DFT results

compound & case & theory & remark & electric quadrupole coupling constant C_Q of the O-17 nucleus [MHz] & electric-field-gradient (EFG) asymmetry η \\
\hline
amorphous InGaZnO4 & O atom (bonded to 1 In and 2 Ga; to 2 In and 1 Ga without the defect; 2.94 Å from the defect) at interstitial H (charge -1; as a hydroxyl; nearest metals Ga at 2.5 Å, Ga at 2.7 Å, In at 2.7 Å, Zn at 2.7 Å and Ga at 2.8 Å) & DFT (r2SCAN) & such values missed their lab check; a learned potential made the glass; it may ionize in a larger cell; metals trap two of the electrons, and in HSE06 such forms are almost never as stable as charge +1; includes a lasting rearrangement of the glass & 4.55 & 0.44 \\